DFT results

1. CaInAsS (R3m): DFT-PBEsol bulk modulus 46 GPa
2. PdZnIn$_4$ (P4/mmm): PET-OMat-S (machine-learned potential) bulk modulus 46 GPa
3. Mg$_2$CuAlTe$_4$ (I$\bar{4}$2m): vdW-DF bulk modulus 36 GPa
4. Zr$_3$NiGa$_2$Al$_3$ (P$\bar{6}$2m): SevenNet-l3i5 (machine-learned potential) bulk modulus 119 GPa
5. CTi$_2$ (P$\bar{3}$m1), keeping the CV$_2$ lattice: DFT-PBEsol bulk modulus 282 GPa
6. GdCuO$_2$ (R$\bar{3}$m): SOGGA11 bulk modulus 99 GPa
7. K$_2$ZrTaS$_6$ (Fm$\bar{3}$m): DFT-r2SCAN bulk modulus 77 GPa
8. ZrRuCoIn (F-43m): MACE-MPA-0 (machine-learned potential) bulk modulus 153 GPa